First-principles data

Calculations on Ba3Ag5 (space group Cmcm) with MACE-MPA-0 (machine-learned potential) (remark: without LO-TO splitting) yield a highest Γ-point phonon frequency of 117 cm⁻¹.